Computed values

Q: What does r²SCAN+rVV10 give for an As2SeS2(110) slab in P21/c (outermost layer half a layer of S, subsurface As, half a layer of S, As, S, As, half a layer of S and Se, from the bulk band edges)?
A: The E_vac − E_CBM is 4.49 eV.

Q: What does hybrid DFT (HSE06) give for a (10-11)-oriented surface of Ba4TiRu3O12 (barium titanium ruthenium oxide) in R-3m (outermost layer Ti, subsurface Ba, from the bulk band edges)?
A: The E_vac − E_VBM is 4.60 eV.

Task: estimate the DFT (r2SCAN) result for the (10-11) surface of CrGa in R-3m (ending in Cr2Ga over 3 Cr).
Answer: work function 4.08 eV

Task: estimate the r²SCAN with HSE06 band edges result for antisite titanium on the hafnium sublattice in ordered Hf0.75Ti0.25O2 in I-42m (4d site at (0, 0.5, 0.25)) (remark: further charges may be stable).
Answer: reorganisation energy λ for hole capture by a centre of charge -1 0.93 eV, mean phonon energy ħω for hole capture at q = -1 72 meV, S (Huang–Rhys, lower bound) for h⁺ capture at q = -1 12.9 and emission FWHM at room temperature for hole capture in charge state -1 0.65 eV

Q: What does hybrid DFT (HSE06) give for a SbB2O4F(11-20) slab in P32 (outermost layer F (out of OF), subsurface B (out of SbB2), O, Sb, half a layer of O and O, from the bulk band edges)?
A: The E_vac − E_VBM is 8.03 eV.

Q: What does hybrid DFT (HSE06) give for a pair made of an iron-on-gallium substitution and a nitrogen vacancy defect in hexagonal gallium nitride (remark: shallow levels aren't counted)?
A: The most positive stable charge state is 3 e and the most negative stable charge state is -1 e.

Task: estimate the r²SCAN with HSE06 band edges result for antisite titanium on the tellurium sublattice in CaTiTeO6 in P312 (remark: further charges may be stable).
Answer: ZPL energy for electron capture by the -1 charge state 2.36 eV, structural relaxation energy after a defect of charge -1 captures an electron 1.19 eV, mean phonon energy E_ph for capture of an electron by the -1 charge state 56 meV, Huang–Rhys factor (lower bound) for electron capture in the -1 charge state 21.1, classical ΔE_b for nonradiative electron capture at charge -1 0.29 eV and free-to-bound emission peak (radiative electron capture, initial q = -1) 1.17 eV

Task: estimate the r²SCAN with HSE06 band edges result for a boron-on-silicon substitution in pyrope (Mg3Al2Si3O12) (growth conditions giving the lowest defect formation energy) (remark: further charges may be stable).
Answer: formation energy in the 0 charge state with the Fermi level at the valence band maximum 2.48 eV and formation energy in the -1 charge state with the Fermi level at the valence band maximum 4.22 eV

Task: estimate the DFT (r2SCAN) result for a neutral silicon vacancy defect in NbSiSb in P4/nmm (Si-rich growth conditions).
Answer: formation energy before geometry optimization 2.71 eV and net moment change 0.0 μB

Task: estimate the hybrid DFT (HSE06) result for a carbon-on-oxygen substitution in In6TeO12 in R-3 (Wyckoff position 18f (0.03, 0.18, 0.88)) (remark: further charges may be stable).
Answer: donor level (0/+) above E_v 2.86 eV and donor ionization energy (0/+) 0.01 eV

Task: estimate the DFT (r2SCAN) result for the (001) surface of La3Nb8O24 in C2/m (ending in La3O4 over 8 O).
Answer: work function 1.66 eV

Task: estimate the r²SCAN+rVV10 with HSE06 band edges result for interstitial Cu in SI2O6 in C2/c (in equilibrium with the phases into which the crystal would decompose) (remark: further charges may be stable).
Answer: midgap formation energy 2.34 eV

Q: What does DFT (r2SCAN) give for the (100) surface of Ru6AlSi5 in Immm (ending in Ru6AlSi5 over Ru6AlSi5)?
A: The mean in-plane tensile surface stress is 4.2 N/m.

Task: estimate the r²SCAN with HSE06 band edges result for a lanthanum vacancy defect in LaMg2NbN4 (lanthanum magnesium niobium nitride) in Pmn21 (remark: further charges may be stable).
Answer: number of unpaired electrons (q = -1) 0.00, number of unpaired electrons (q = -2) 1 and number of unpaired electrons (q = -3) 0.00

Q: What does DFT (r2SCAN) give for a dilute solid solution of cobalt in CaIrO3 (calcium iridate) in Cmcm (remark: it replaces Ir)?
A: The enthalpy of dissolution per solute atom at saturation is 0.50 eV and the volume change ΔV is -6.0 Å³ per solute atom.

Q: What does DFT (r2SCAN) give for a ZnInPS(10-11) slab in R3m (outermost layer S, subsurface In and, on the other side, outermost layer Zn, subsurface P)?
A: The surface energy averaged over both terminations is 0.80 J/m² and the half the trace of the mean surface stress tensor (tensile positive) is -0.2 N/m.